Simulation summary

gaseous AlBrI2, name: bromodiiodoaluminium by binary-encounter-Bethe (BEB) theory on Hartree-Fock orbitals with an ωB97M-V threshold (remark: this method missed its lab check) => peak total electron-impact ionization cross section 16.5 Å²
gaseous SiH2(NEt2), name: (diethylamido)dihydridosilicon by binary-encounter-Bethe (BEB) theory on G0W0 levels//ωB97X-D3(BJ) (remark: this method missed its lab check) => peak total electron-impact ionization cross section 18.6 Å²
gaseous LaF, name: lanthanum monofluoride by binary-encounter-Bethe (BEB) theory on G0W0 levels//ωB97X-D3(BJ) (remark: not checked against measurements; spin-contaminated) => peak total electron-impact ionization cross section 8.76 Å², electron energy at the peak of the ionization cross section 51 eV
gaseous SiH3(NEt2), name: (diethylamino)silane by binary-encounter-Bethe (BEB) theory on G0W0 levels//ωB97X-D3(BJ) (remark: this method missed its lab check) => peak total electron-impact ionization cross section 18.6 Å²
gaseous GaH(OEt), name: ethoxohydridogallium by binary-encounter-Bethe (BEB) theory on Hartree-Fock orbitals with an ωB97M-V threshold (remark: this method missed its lab check) => peak total electron-impact ionization cross section 10.2 Å²
gaseous BF(OH), name: fluoro(hydroxo)boron by binary-encounter-Bethe (BEB) theory on Hartree-Fock orbitals with an ωB97M-V threshold (remark: this method missed its lab check) => peak total electron-impact ionization cross section 4.25 Å²
gaseous AlHCl2, name: dichlorohydridoaluminium by binary-encounter-Bethe (BEB) theory on G0W0 levels//ωB97X-D3(BJ) (remark: this method missed its lab check) => peak total electron-impact ionization cross section 9.88 Å²
gaseous Pd(NH2)(acac), name: (acetylacetonato)(amido)palladium by binary-encounter-Bethe (BEB) theory on G0W0 levels//ωB97X-D3(BJ) (remark: not checked against measurements) => peak total electron-impact ionization cross section 25.6 Å², electron energy at the peak of the ionization cross section 80 eV